Within r2SCAN meta-GGA, CoPt₃Ni₂Si₃ [Imm2] (uniaxial strain ∥ [001]: +1%) is found to have a near-Fermi-level density of states (DOS, window half-width ≈ 0.2 eV) of 0.640 states/eV per atom, an E_strain of 0.750 meV atom⁻¹ and a uniaxial stress (tension positive) of 1.617 GPa.